DFT results

- Ag/Ag(100) (ε = −2%, T = 260 K, F = 0.5 ML/s): PBE hop and exchange barriers with kinetic Monte Carlo atoms entering the seed layer via the exchange mechanism 0.0 %
- Cu/Cu(100) (ε = +2%, T = 635 K, F = 100 ML/s): PBE hop and exchange barriers with kinetic Monte Carlo atoms entering the seed layer via the exchange mechanism 0.0 %
- Pd/Pd(100) at 390 K and 0.001 ML/s: PBE hop and exchange barriers with kinetic Monte Carlo atoms entering the seed layer via the exchange mechanism 0.0 %